First-principles data

Tl2CdSiS4 (space group I-42m, #121) by self-consistent phonons (a learned potential corrected by r²SCAN+rVV10, on DFT's structure as the potential relaxed it when warm) -> temperature from which it is stable by SCPH in a potential corrected to r2SCAN 0.0 K, anharmonicity σ, without zero-point motion, at 300 K by SCPH in a potential corrected to r2SCAN 0.25, static frequency of the softest mode that doubles the cell at 300 K by SCPH in a potential corrected to r2SCAN 10 cm⁻¹, static frequency of the lowest optical mode at Γ at 300 K by SCPH in a potential corrected to r2SCAN 23 cm⁻¹, static frequency of the lowest optical mode at Γ, if it's polar, at 300 K by SCPH in a potential corrected to r2SCAN 23 cm⁻¹, lowest static frequency in the superlattice at 300 K by SCPH in a potential corrected to r2SCAN 10 cm⁻¹
NaMgBr2Cl (space group Pnma), (010) surface, another cut by r²SCAN -> surface energy 0.32 J/m²
Cu2MoO4 (copper molybdenum oxide) (space group I41/a, #88) by r²SCAN+U -> net magnetic moment 0.00 μB per atom
Te4I (space group R-3m, #166), (11-23) face by r²SCAN+rVV10 (remark: perhaps lowered by a distortion) -> surface energy 0.20 J/m²
Sc2ZnN (scandium zinc nitride) (space group P4/nmm, #129) by r²SCAN -> theoretical band gap 0.00 eV
NaI (sodium iodide) (space group P63/mmc, #194), (0001) face by r²SCAN -> ionization potential 6.43 eV [observed: NaI (Fm-3m): ionisation energy 7.3 eV (photoemission threshold)]
KSbS2 (space group C2/c, #15), wavelength: 355, thickness: 2000, diameter: 80, bias: 5, gap: HSE06, bands: semilocal by a photodiode's simulation (drift-diffusion, with HSE06's gap and AMSET on r²SCAN's bands) -> photodiode bandwidth 1.33 GHz, quantum efficiency at 355 nm 100 %, bandwidth-efficiency product 1.33 GHz, saturation current density 120.4 A/cm²
Al2Si7As2 (space group R3m, #160) by r²SCAN's bands fitted to HSE06's (with spin-orbit coupling) -> band gap of the bands used, in HSE06 with spin-orbit coupling, negative for an overlap 0.08 eV